LAK ΔSCF on r2SCAN geometries predicts that a Zn atom (with a share of the trapped electrons; neighbours O at 1.96, 2.02 and 2.03 Å; nearest metal Zn at 2.51 Å; 2.81 Å from the defect) at interstitial H (charge -1; as a hydroxyl; nearest metals Zn at 2.3 Å, Zn at 2.3 Å, Zn at 2.6 Å, Zn at 2.7 Å and In at 2.8 Å) in amorphous mixed oxide of indium, gallium and zinc in the atomic proportions 1:3:6 (remark: not checked against measurements; a learned potential made the glass; metals trap two of the electrons, and in HSE06 such forms are almost never as stable as charge +1; without the cell's charged background, about 0.2 eV higher per unit of positive charge) has a core-level Zn 2p binding-energy shift (relative to its element's mean in the defect-free film) of 0.01 eV.
hybrid DFT (HSE06) gives the C_O–W_Hf complex in ordered Hf0.5Zr0.5O2 (space group Pc) (atomically ordered alloy, global-minimum geometry for each charge state q) (remark: the supercell may bias an open shell's anisotropy; its two charges lie on unlike sites or axes; not checked against measurements) a transition level above the valence band top at a hydrostatic volume change of -1.5% (0/-1) of 4.269 eV, a transition level above the valence band top at a hydrostatic volume change of +1.5% (0/-1) of 4.103 eV, a transition level above the valence band top at -2% biaxial strain in the (001) plane (0/-1) of 4.324 eV, a transition level above the valence band top at -1% strain under uniaxial stress along [100] (0/-1) of 4.181 eV and a transition level above the valence band top at +1% strain under uniaxial stress along [100] (0/-1) of 4.181 eV.
r2SCAN+rVV10 predicts that one calcium atom on an unsupported 1H-WSe2 monolayer with two neighbouring selenium vacancies on the upper side (binding site reached from above the sheet) has a Bader charge of Ca of 1.42 e, a Hirshfeld moment of Ca of 0.01 μB, a net spin moment of 2 μB, a shortest Ca-W distance of 3.08 Å and a shortest Ca-Se distance of 3.10 Å.
r2SCAN-D4//ωB97X-D3(BJ) gives the complex of TiClF3 with SnCl3F formed when TiF4 and SnCl4 exchange ligands in the gas phase (2S+1 = 1) (remark: not checked against measurements) an enthalpy at 298 K relative to the separated reactants of 14.4 kJ/mol.
DFT (r2SCAN) gives an O vacancy with added H and OH near the interface of SiO2 on Si(001) (model 3) (distance from interface 1 into the amorphous SiO2: 5.6 Å) (remark: one site in one model; a lower structure may be missing; not checked against measurements) a binding energy (positive if bound) relative to a free H atom and a free OH radical (charge 0 before and after) of 7.63 eV, a binding energy (positive if bound) relative to a free H atom and a free OH radical (Fermi level at the VBM of Si) of 7.63 eV, a binding energy (positive if bound) relative to a free H atom and a free OH radical (Fermi level at mid-gap of Si) of 7.63 eV and a binding energy (positive if bound) relative to a free H atom and a free OH radical (Fermi level at the CBM of Si) of 7.63 eV.
r2SCAN+rVV10 gives a C atom (bonded to 2 H, N and C; one of 2 alike) of intact adsorbed SiH3(NEt2) on a-HfO2 with OH coverage of 6.7 nm⁻² (at a coverage of 0.84/nm²) (remark: one small patch, and a learned potential made the glass) a bond length C-H of 1.09 Å, a bond length C-N of 1.49 Å, a bond length C-C of 1.52 Å and a height above the adsorbate-free surface's top heavy atom of -0.1 Å.
hybrid DFT (HSE06) predicts that the Os_Si defect in alpha-quartz silica (charge +2, spin 1, about C2 symmetry, nucleus: O with 1 Si at 1.74 Å and 1 Os at 1.78 Å, 1.78 Å from the atom with the most spin, mean of 2 alike) (remark: the ground state is unsure) has a principal ¹⁷O hyperfine value (smallest in size) of 10.4 MHz, a principal ¹⁷O hyperfine value (middle in size) of -17.3 MHz, a principal ¹⁷O hyperfine value (largest in size) of -29.7 MHz and a core-polarization part of the isotropic ¹⁷O hyperfine coupling of 16.5 MHz.
ωB97M-V/SMD//B3LYP-D4 gives the aqueous-phase reaction between HF and SiH3(OH) forming SiH2F(OH) and H2 (un-ionized molecules at 1 M in pure water, without explicit solvation) (remark: checked against only a few measurements; the continuum hydrates HF too weakly) a Gibbs energy of reaction at 25 °C of -118.0 kJ/mol and an electronic energy of reaction of -114.9 kJ/mol.